Computed values

| formula | symmetry | system | method | remark | result |
|---|---|---|---|---|---|
| Cu | Fm-3m | freestanding 3.93-nm-thick (100)-oriented thin film, 22-layer slab | RPBE on rescaled r²SCAN geometries | this method missed its lab check on elements' work functions | work function 4.31 eV |
| SiH3 adlayer on the Si-terminated RhSi(011) surface (MnP-type structure, axes b < a < c) | - | 1.58 nm² surface supercell | rev-vdW-DF2 | at best metastable in rev-vdW-DF2 | Φ(θ = 0.6 nm⁻²) 4.77 eV; mean Bader partial charge summed over each adsorbate, at 0.6 adsorbates per square nanometer 0.23 e; Φ(θ = 8.2 nm⁻²) 4.88 eV; mean Bader partial charge summed over each adsorbate, at 8.2 adsorbates per square nanometer 0.11 e; Φ(θ = 8.8 nm⁻²) 4.96 eV; mean Bader partial charge summed over each adsorbate, at 8.8 adsorbates per square nanometer 0.14 e |
| pseudomorphic Fe overlayer on clean TiN(100) | - | 2 ML thick | r²SCAN+rVV10 | - | work function 3.54 eV; d_min(first layer–N_sub) 1.92 Å; QTAIM (Bader) charge per atom of the first layer -0.05 e; layer-resolved Hirshfeld spin moment per atom of the top layer, absolute value 3.20 μ_B; Ed − EF of the surface layer -1.47 eV |
| an adlayer of atomic Si on Ni/Si-terminated NiSi(010) (axes b < a < c) | - | 1.16 nm² cell | rev-vdW-DF2 | - | Φ(θ = 0.9 nm⁻²) 4.93 eV; mean Bader partial charge summed over each adsorbate, at 0.9 adsorbates per square nanometer 0.29 e; Φ(θ = 3.5 nm⁻²) 4.84 eV; mean Bader partial charge summed over each adsorbate, at 3.5 adsorbates per square nanometer 0.25 e; Φ(θ = 6.9 nm⁻²) 4.81 eV; mean Bader partial charge summed over each adsorbate, at 6.9 adsorbates per square nanometer 0.18 e |
| an adlayer of NH on Al-terminated Al3Ta(110) | - | 1.4 nm² cell | rev-vdW-DF2 | lies above a mixture of thinner and denser layers in rev-vdW-DF2 | Φ(θ = 6.5 nm⁻²) 2.99 eV |
| an adlayer of atomic B on Rh(211) | - | 1.07 nm² cell | rev-vdW-DF2 | the surface itself rearranges | Φ(θ = 3.7 nm⁻²) 5.25 eV; mean Bader partial charge summed over each adsorbate, at 3.7 adsorbates per square nanometer 0.22 e; Φ(θ = 9.4 nm⁻²) 5.17 eV; mean Bader partial charge summed over each adsorbate, at 9.4 adsorbates per square nanometer 0.28 e; Φ(θ = 10.3 nm⁻²) 5.19 eV; mean Bader partial charge summed over each adsorbate, at 10.3 adsorbates per square nanometer 0.27 e |
| (CH3)3CN adlayer on Mo/Si-terminated t-MoSi2(110) | - | 1.25 nm² surface supercell | rev-vdW-DF2 | - | Φ(θ = 0.8 nm⁻²) 3.92 eV; mean Bader partial charge summed over each adsorbate, at 0.8 adsorbates per square nanometer -1.39 e; Φ(θ = 1.6 nm⁻²) 3.52 eV; mean Bader partial charge summed over each adsorbate, at 1.6 adsorbates per square nanometer -1.39 e; Φ(θ = 2.4 nm⁻²) 3.25 eV; mean Bader partial charge summed over each adsorbate, at 2.4 adsorbates per square nanometer -1.42 e |
| RuAl | Pm-3m | free-standing wire, 0.48 nm across and running along [100],, wire stoichiometry Al2Ru2, 4 atoms in the 1D unit cell | PBEsol on rescaled r²SCAN geometries | this method missed its lab check on elements' work functions | work function 4.02 eV |
| Ir | Fm-3m | freestanding 1.16-nm-thick (100)-oriented thin film, thickness: 6 atomic layers, adsorbate: N (ordered, top side only), coverage: 6.7 atoms/nm² | r²SCAN | this method missed its lab check on elements' work functions; the adsorbed layer is unstable against desorbing as molecules | (Φ_top + Φ_bottom)/2 5.61 eV |
| PtAl | P213 | freestanding 0.69-nm-thick (110)-oriented thin film, 12 atomic planes thick, aluminum outermost on each side, initially 0.65 Å from the aluminum–platinum plane beneath | r²SCAN | this method missed its lab check on elements' work functions | work function 4.67 eV |
| pseudomorphic Cu on Ni(110) | - | 3 monolayers | r²SCAN+rVV10 | - | work function 4.48 eV; d_min(first layer–Ni_sub) 2.48 Å; QTAIM (Bader) charge per atom of the first layer 0.02 e; layer-resolved Hirshfeld spin moment per atom of the top layer, absolute value 0.02 μ_B; Ed − EF of the surface layer -2.46 eV |
| one Ta atom on free-standing monolayer 1H-TaS2 with one S vacancy in the upper face | - | where it lands from above, in a periodic sheet of 47 atoms | rev-vdW-DF2 | - | E_vac − EF on the atom's side 5.47 eV |
| overlayer of N atoms on the mixed Si/Ti termination of C54-type TiSi2(131) (axes chosen so that a < b < c) | - | 1.11 nm² surface supercell | rev-vdW-DF2 | the surface itself rearranges; lies above a mixture of thinner and denser layers in rev-vdW-DF2 | Φ(θ = 12.7 nm⁻²) 5.03 eV; mean Bader partial charge summed over each adsorbate, at 12.7 adsorbates per square nanometer -2.06 e; Φ(θ = 14.5 nm⁻²) 5.19 eV; mean Bader partial charge summed over each adsorbate, at 14.5 adsorbates per square nanometer -2.04 e |
| Ru(0001) slab, initially bare, with Br surface coverage of 1.3 atoms per square nanometre | - | surface unit cell of 0.76 nm² | r²SCAN+rVV10 | this method missed its lab check on level shifts | work function 4.91 eV; change in work function from the unmodified surface -0.17 eV |
| Si-terminated PtSi(011) surface with adsorbed H atoms (lattice axes b < a < c) | - | 1.58 nm² surface supercell | rev-vdW-DF2 | - | Φ(θ = 0.6 nm⁻²) 5.04 eV; mean Bader partial charge summed over each adsorbate, at 0.6 adsorbates per square nanometer -0.61 e; Φ(θ = 2.5 nm⁻²) 4.96 eV; mean Bader partial charge summed over each adsorbate, at 2.5 adsorbates per square nanometer -0.61 e; Φ(θ = 5.1 nm⁻²) 4.92 eV; mean Bader partial charge summed over each adsorbate, at 5.1 adsorbates per square nanometer -0.61 e |
| single Al atom on freestanding graphene containing a C monovacancy at 2% biaxial tension | - | adatom at its adsorption site, supercell with 71 sheet atoms | r²SCAN+rVV10 | - | E_vac − EF on the atom's side 4.59 eV |